First-principles data

the gas-phase dissociative ionization e⁻ + AlBr3(py) → AlBr2(py)⁺ + Br + 2 e⁻ (py: pyridine) was studied in ωB97M-V//ωB97X-D3(BJ) (remark: not checked against measurements), where its thermochemical threshold at 0 K equals 9.96 eV.
the gas-phase ion-pair formation e⁻ + Ta(NtBu)(OH) → Ta(OH)⁻ + NtBu⁺ (rearranged) + e⁻ was studied in PBE0-D3(BJ)//ωB97X-D3(BJ) (remark: not checked against measurements), where its thermochemical threshold at 0 K equals 11.41 eV.
the gas-phase dissociative electron attachment e⁻ + In(acac) → In + acac⁻ (acac: acetylacetonato) was studied in CCSD(T)//ωB97X-D3(BJ) (remark: not checked against measurements), where its thermochemical threshold at 0 K equals 1.13 eV.
the gas-phase dissociative electron attachment e⁻ + AlCl(NHtBu) → AlCl⁻ + NHtBu was studied in ωB97M-V//ωB97X-D3(BJ) (remark: not checked against measurements), where its thermochemical threshold at 0 K equals 2.02 eV.
Within CCSD(T)//ωB97X-D3(BJ), the gas-phase dissociative electron attachment e⁻ + BMe2(NHMe) → BMe(NHMe) + CH3⁻ (remark: not checked against measurements) is found to have a thermochemical threshold at 0 K of 4.31 eV.
the gas-phase dissociative electron attachment e⁻ + InMeCl2 → InCl2⁻ + CH3 was studied in CCSD(T)//ωB97X-D3(BJ) (remark: not checked against measurements), where its thermochemical threshold at 0 K equals -0.66 eV.
the gas-phase ion-pair formation e⁻ + GaI → Ga⁺ + I⁻ + e⁻ was studied in r²SCAN-D4//ωB97X-D3(BJ) (remark: not checked against measurements), where its thermochemical threshold at 0 K equals 6.67 eV.
Within B2GP-PLYP-D3(BJ)//ωB97X-D3(BJ), the gas-phase ion-pair formation e⁻ + Si(allyl)H3 → SiH3⁻ + allyl⁺ + e⁻ (remark: not checked against measurements) is found to have a thermochemical threshold at 0 K of 9.76 eV.
Within r²SCAN-D4//ωB97X-D3(BJ), the gas-phase ion-pair formation e⁻ + SiMe3(NC4H8) → SiMe3⁻ + NC4H8⁺ (rearranged) + e⁻ (ligand: pyrrolidino) (remark: not checked against measurements) is found to have a thermochemical threshold at 0 K of 8.38 eV.
Within r²SCAN-D4//ωB97X-D3(BJ), the gas-phase dissociative electron attachment e⁻ + ZrCl2(OH)2 → ZrCl(OH)2⁻ + Cl (remark: not checked against measurements) is found to have a thermochemical threshold at 0 K of 4.58 eV.
the gas-phase dissociative ionization e⁻ + Al(SiCl3)Cl2 → Al(SiCl3)Cl⁺ + Cl + 2 e⁻ was studied in B2GP-PLYP-D3(BJ)//ωB97X-D3(BJ) (remark: not checked against measurements), where its thermochemical threshold at 0 K equals 12.01 eV.
Within r²SCAN-D4//ωB97X-D3(BJ), the gas-phase dissociative ionization e⁻ + GeH3(OMe) → GeH3 + OCH3⁺ (rearranged) + 2 e⁻ (remark: not checked against measurements) is found to have a thermochemical threshold at 0 K of 10.87 eV.
Cl⁺ fragment ion production via e⁻ + AsH2Cl → AsH2 + Cl⁺ + 2e⁻ in the gas phase was studied in r²SCAN-D4//ωB97X-D3(BJ) (remark: not checked against measurements), where its thermochemical threshold at 0 K equals 16.14 eV.
the gas-phase EI fragmentation CrOBr3 + e⁻ → [CrBr3]⁺ + O + 2e⁻ was studied in B2GP-PLYP-D3(BJ)//ωB97X-D3(BJ) (remark: not checked against measurements; spin-contaminated; a ground state's spin is unsure), where its thermochemical threshold at 0 K equals 14.14 eV.
the gas-phase DEA reaction Si(GeH3)Cl3 + e⁻ → Si(GeH3)Cl2 + Cl⁻ was studied in ωB97M-V//ωB97X-D3(BJ) (remark: not checked against measurements), where its thermochemical threshold at 0 K equals 1.07 eV.
Within CCSD(T)//ωB97X-D3(BJ), dissociative attachment (e + AgCl → Ag⁻ + Cl, gas phase) (remark: not checked against measurements) is found to have a thermochemical threshold at 0 K of 1.85 eV.